DFT results

[DFT-HSE06] Cs₂CuF₄ (No. 64): calculated least direct gap = 5.19 eV